{"formula": "Nb3Mn2Pd", "sg": "P4/mmm", "xc": "DFT-PBEsol", "cell volume per atom [Å^3/atom]": 14.7}
{"formula": "Sn2Bi2Te5", "sg": "Cm", "xc": "N12", "cell volume per atom [Å^3/atom]": 34.8}
{"formula": "TaRh", "sg": "P4/mmm", "xc": "PET-OMAD-S (machine-learned potential)", "cell volume per atom [Å^3/atom]": 15.4}
{"formula": "delafossite PdCoO2", "case": "-0.8% (10-10) biaxial strain", "xc": "hybrid DFT (HSE06)", "cell volume per atom [Å^3/atom]": 10.0}